Calculated properties

oxammite ((NH4)2C2O4·H2O) by r²SCAN+rVV10 -> electric field gradient V_zz at C 3.77 ×10²¹ V/m², EFG asymmetry (C) 0.24, electric field gradient V_zz at N 0.122 ×10²¹ V/m², EFG asymmetry (N) 0.54, N quadrupolar coupling constant C_Q (absolute value) 0.060 MHz, highest pure quadrupole resonance frequency of nitrogen 0.053 MHz
Y6PtP2Se3 (C2/m, No. 12) by r2SCAN meta-GGA -> electric field gradient V_zz at P 0.52 ×10²¹ V/m², EFG asymmetry (P) 0.14
Zr2MnB2 (P4/mbm, No. 127) by r2SCAN meta-GGA -> electric field gradient V_zz at Zr 7.74 ×10²¹ V/m², EFG asymmetry (Zr) 0.58, Zr quadrupolar coupling constant C_Q (absolute value) 33.0 MHz, highest pure quadrupole resonance frequency of zirconium 9.35 MHz, electric field gradient V_zz at Mn 2.18 ×10²¹ V/m², EFG asymmetry (Mn) 0.24
CsTbZnSe3 (Cmcm) by r²SCAN+rVV10 -> electric field gradient V_zz at Cs 5.43 ×10²¹ V/m², EFG asymmetry (Cs) 0.47, Cs quadrupolar coupling constant C_Q (absolute value) 0.451 MHz, highest pure quadrupole resonance frequency of cesium 0.094 MHz, electric field gradient V_zz at Zn -3.84 ×10²¹ V/m², EFG asymmetry (Zn) 0.20
TlSeO4 (R-3, No. 148) by r2SCAN meta-GGA -> electric field gradient V_zz at Se -5.86 ×10²¹ V/m², EFG asymmetry (Se) 0.00
HfRu2Zn (P4/mmm, No. 123) by r2SCAN meta-GGA -> electric field gradient V_zz at Hf -1.90 ×10²¹ V/m², EFG asymmetry (Hf) 0.00, Hf quadrupolar coupling constant C_Q (absolute value) 155 MHz, highest pure quadrupole resonance frequency of hafnium 33.2 MHz, electric field gradient V_zz at Ru -5.51 ×10²¹ V/m², EFG asymmetry (Ru) 0.67
Ba8SrAu6 (R-3, No. 148) by r²SCAN+rVV10 -> electric field gradient V_zz at Sr -1.29 ×10²¹ V/m², EFG asymmetry (Sr) 0.00, Sr quadrupolar coupling constant C_Q (absolute value) 9.53 MHz, highest pure quadrupole resonance frequency of strontium 1.59 MHz
Tl3LaPu2S6 (C2/m) by r²SCAN+rVV10 -> electric field gradient V_zz at La 6.86 ×10²¹ V/m², EFG asymmetry (La) 0.17, La quadrupolar coupling constant C_Q (absolute value) 34.2 MHz, highest pure quadrupole resonance frequency of lanthanum 7.30 MHz
BaAgO2 (P4/mmm, No. 123) by r2SCAN meta-GGA -> electric field gradient V_zz at Ag 11.5 ×10²¹ V/m², EFG asymmetry (Ag) 0.00, electric field gradient V_zz at Ba -7.88 ×10²¹ V/m², EFG asymmetry (Ba) 0.00, Ba quadrupolar coupling constant C_Q (absolute value) 44.9 MHz, highest pure quadrupole resonance frequency of barium 22.5 MHz
Cs2ScV3F12 (R-3m, No. 166) by r²SCAN+U -> electric field gradient V_zz at Cs -0.42 ×10²¹ V/m², EFG asymmetry (Cs) 0.00, Cs quadrupolar coupling constant C_Q (absolute value) 0.034 MHz, highest pure quadrupole resonance frequency of cesium 0.007 MHz, electric field gradient V_zz at Sc 0.83 ×10²¹ V/m², EFG asymmetry (Sc) 0.00
Ca4RhPd3 (P4/mmm, No. 123) by r2SCAN meta-GGA -> electric field gradient V_zz at Ca -0.38 ×10²¹ V/m², EFG asymmetry (Ca) 0.08, Ca quadrupolar coupling constant C_Q (absolute value) 0.372 MHz, highest pure quadrupole resonance frequency of calcium 0.080 MHz
Ag2InGaTe4 (I-42m, No. 121) by r²SCAN+rVV10 -> electric field gradient V_zz at Ga -0.06 ×10²¹ V/m², EFG asymmetry (Ga) 0.00, Ga quadrupolar coupling constant C_Q (absolute value) 0.248 MHz, highest pure quadrupole resonance frequency of gallium 0.124 MHz, electric field gradient V_zz at Te -31.9 ×10²¹ V/m², EFG asymmetry (Te) 0.66
KNa2CrO4 (I222, No. 23) by r²SCAN+U -> electric field gradient V_zz at K -0.36 ×10²¹ V/m², EFG asymmetry (K) 0.51, K quadrupolar coupling constant C_Q (absolute value) 0.528 MHz, highest pure quadrupole resonance frequency of potassium 0.275 MHz, electric field gradient V_zz at Na 1.99 ×10²¹ V/m², EFG asymmetry (Na) 0.09
HfNb11 (Cmmm, No. 65) by r2SCAN meta-GGA -> electric field gradient V_zz at Hf -2.91 ×10²¹ V/m², EFG asymmetry (Hf) 0.48, Hf quadrupolar coupling constant C_Q (absolute value) 237 MHz, highest pure quadrupole resonance frequency of hafnium 49.6 MHz
Hf2NbMn9 (R-3m, No. 166) by r2SCAN meta-GGA -> electric field gradient V_zz at Hf -4.38 ×10²¹ V/m², EFG asymmetry (Hf) 0.52, Hf quadrupolar coupling constant C_Q (absolute value) 357 MHz, highest pure quadrupole resonance frequency of hafnium 74.3 MHz, electric field gradient V_zz at Nb -3.47 ×10²¹ V/m², EFG asymmetry (Nb) 0.60
Ta2Pd (P4/nmm, No. 129) by r2SCAN meta-GGA -> electric field gradient V_zz at Pd -9.00 ×10²¹ V/m², EFG asymmetry (Pd) 0.00, Pd quadrupolar coupling constant C_Q (absolute value) 144 MHz, highest pure quadrupole resonance frequency of palladium 43.1 MHz